Calculated properties

Formula	Space group	Case	Method	Remark	Result
Al3Lu	No. 221	-	r2SCAN + defect scattering theory	not checked against measurements	residual resistivity per at.% of excess Al (dilute limit, with Lu vacancy as the compensating defect) 16.7 μΩ cm
bare Ru(0001)	-	reaction C7H5O* + H2O → benzaldehyde + OH* at a full inhibitor layer of benzaldehyde (bound by benzaldehyde → C7H5O* + ½ H2; 2.5 per nm²), 1.57 nm² cell	RPBE//r2SCAN+rVV10	r2SCAN+rVV10 missed its lab check on layers' densities and losses	transition-state energy (relative to the separated reactants) 1.41 eV; reaction energy (from the separated reactants to the adsorbed products) -0.14 eV; reaction energy (from the separated reactants to the separated products) 0.28 eV; desorption energy of the gaseous product 0.42 eV
one added water molecule (whole or as two hydroxyls) in amorphous InGaZnO4 of low density (5.53 g/cm³)	-	at a site beside a void where it rests at charge 0 as two hydroxyls, with O bonded to Ga at 1.94 Å, In at 2.27 Å, and O bonded to Zn at 1.94 Å, In at 2.09 Å, Fermi level at the conduction band minimum, against water vapour	HSE06 (relaxed in HSE06)	a learned potential made the glass; not checked against measurements, and a related check on crystals missed; without dispersion; one site in one model	formation energy (charge 0) -1.39 eV
HI adsorbate on a bare silicon (100) substrate, p(2×2) buckled-dimer surface	-	coverage 0.85 per nm², reacted: split into I (on Si) and H (on Si), 1 I-H bond opened	ωB97M-V//r2SCAN+rVV10	the same calculation in r2SCAN+rVV10 missed its lab check; other products may be lower	reactive adsorption energy from the gas (negative if exothermic) -3.14 eV
an isolated pair of neutral Ga and Ge atoms	-	lowest electronic state found, the interaction energy over the bare nuclei's repulsion	scalar-relativistic r2SCAN	not checked against measurements	screening function (0.25 Å apart) 0.177; screening function (0.3 Å apart) 0.140; screening function (0.35 Å apart) 0.108; screening function (0.4 Å apart) 0.0842; screening function (0.45 Å apart) 0.0674; screening function (0.5 Å apart) 0.0548
dried a-SiO2 slab with a free OH coverage of 1.4 nm⁻² and strained Si exposed at the surface	-	surface O atom (bonded to Si, and to O of the adsorbate; 0.5 Å below the adsorbate-free surface's top heavy atom) beside adsorbed atomic O, adsorption density 0.69 nm⁻²	r2SCAN on r2SCAN+rVV10 geometries	one small patch, and a learned potential made the glass; the surface is metastable, as it has a lower form; a bond of the surface opens	Bader charge of O (ground state) -0.84 e
Al(CH3CH(CH2)CH3)2Cp adsorbed on Al-terminated RuAl(100)	-	-	detailed balance with unit sticking on rev-vdW-DF2	this method missed its lab check on binding energies	log10 of the desorption rate constant in s⁻¹ (200 °C) 0.7; log10 of the desorption rate constant in s⁻¹ (300 °C) 4.2; log10 of the desorption rate constant in s⁻¹ (400 °C) 6.5
amorphous In-Ga-Zn oxide (In:Ga:Zn = 4:2:3)	-	O atom (neighbours Zn at 2.00 Å (which has 5 O), In at 2.10 Å (4 O), In at 2.30 Å (5 O), In at 2.31 Å (5 O); 2.6 Å from the defect) at an O vacancy (charge 0; the missing O was bonded to 1 In, 1 Ga and 1 Zn; nearest metals Ga at 1.6 Å, Zn at 1.7 Å, In at 2.3 Å, In at 3.0 Å and Zn at 3.1 Å)	HSE06 on r2SCAN geometries	such values missed their lab check; a learned potential made the glass	quadrupole coupling C_Q of ¹⁷O -3.46 MHz; field-gradient asymmetry η 0.28
gaseous AlMeBr2	-	name: dibromo(methyl)aluminium	binary-encounter-Bethe (BEB) theory on Hartree-Fock orbitals with an ωB97M-V threshold	not checked against measurements	peak total electron-impact ionization cross section 13.4 Å²; electron energy at the peak of the ionization cross section 63 eV
chain-C6 adsorbed on Al/Co-terminated CoAl(110)	-	chain-C6: a chain of bare carbon atoms	rev-vdW-DF2	-	net Bader charge on the adsorbate -1.86 e; work function change on adsorption (one adsorbate per 0.91 nm²) 0.21 eV; highest harmonic wavenumber of the adsorbate 1844 cm-1
amorphous Si3N4 with 4.3 NH2 and 4.3 NH per nm²	-	reaction C3H7Cl2Si* + H2 → C3H8Cl2Si + H* at a full inhibitor layer of trichloro(propyl)silane (bound by Si(nPr)Cl3 + H* → SiC3H7Cl2* + HCl; 2.6 per nm²), 1.16 nm² cell, gas at 10 Pa	transition-state theory on optB88-vdW//r2SCAN+rVV10	r2SCAN+rVV10 missed its lab check on layers' densities and losses; its edge-sharing tetrahedra may be unusually reactive; one patch of a glass that a learned potential made; the slab has a lower form	log10 of the rate constant of desorption of the gaseous product in s⁻¹ (250 °C) 11.1
P in place of one W atom in the top plane of the W(100) surface	-	-	RPBE on rescaled rev-vdW-DF2 geometries	the same calculation in rev-vdW-DF2 missed its lab check on pure metals; metastable, as the impurity lies lower away from the site	substitution energy (P taken from gaseous PH3 minus 3/2 H2, W returned to solid W) -1.73 eV; segregation energy (from the like site 4.6 Å deep, negative if this site is favored) -3.70 eV
polar o-Hf0.5Zr0.5O2 with 18.8% of the cations replaced by Ti	-	no applied stress, one quasirandom Hf13Zr13Ti6O64 supercell, single-domain homogeneous reversal by way of the T phase (P4_2/nmc)	DFT (PBEsol)	the same calculation in r2SCAN+rVV10 missed its lab check; the tetragonal structure is distorted; real films switch at far lower fields	intrinsic coercive field from the path's steepest slope (forward) 14.6 MV/cm; intrinsic coercive field from the path's steepest slope (backward) 10.6 MV/cm
aqueous cleavage of the Si-O bond of Si(OCH3)2(CH2OC(O)(CH2CH2CH3))-OCH3 by OH⁻	-	1 M etchant, 3 more waters treated explicitly, associative channel	LC-ωPBE-D3(BJ)/SMD//B3LYP-D4	this method missed its lab check	Gibbs energy barrier at 25 °C (largest rise from the reactants or any minimum reached first) 70.5 kJ/mol; log10 of the Eyring rate per bond in s⁻¹ (25 °C, 1 mol/L of etchant) 0.4
gas-phase reaction RuO4 + Si(OH)3(Si(OH)3) → RuO2(OSi(OH)3)2	-	second reactant: a molecular model of an oxygen vacancy, which is an Si-Si bond; surface modeled: silica	ωB97M-V//ωB97X-D3(BJ)	not checked against measurements	reaction enthalpy at 298 K -546.4 kJ/mol; Gibbs energy of reaction at 100 °C and 1 bar -482.7 kJ/mol; Gibbs energy of reaction at 200 °C and 1 bar -464.9 kJ/mol; Gibbs energy of reaction at 300 °C and 1 bar -447.1 kJ/mol; Gibbs energy of reaction at 400 °C and 1 bar -429.4 kJ/mol
the reaction Rh(cod)Cp(g) + 69/2 H2O2(g) → Rh(s) + 13 CO2(g) + 43 H2O(g)	-	cod: 1,5-cyclooctadiene	RPBE//rev-vdW-DF2	this method missed its lab check, putting depositions too far uphill	electronic reaction energy -110.06 eV; reaction free energy with each gas at 1 bar (200 °C) -124.22 eV; reaction free energy with each gas at 1 bar (300 °C) -127.02 eV; reaction free energy with each gas at 1 bar (400 °C) -129.75 eV